With r²SCAN, we obtain for an O atom (bonded to 2 In and 1 Ga; 3.44 Å from the defect) at an O vacancy holding one H (charge -1; as H on metal; the missing O was bonded to 3 Ga; nearest metals Ga at 1.9 Å, Ga at 2.4 Å, Ga at 2.5 Å, Ga at 2.7 Å and Zn at 3.4 Å) in amorphous InGaZnO₄ cooled from the melt at 3 K/ps (remark: not checked against measurements; a learned potential made the glass; it may ionize in a larger cell; metals trap two of the electrons, and in HSE06 such forms are almost never as stable as charge +1; without the cell's charged background, about 0.2 eV higher per unit of positive charge; with the core hole its sign may differ) an initial-state O 1s binding-energy shift (relative to its element's mean in the defect-free film) of -0.72 eV and an initial-state O 1s binding-energy shift (relative to the same atom without the defect) of 0.14 eV.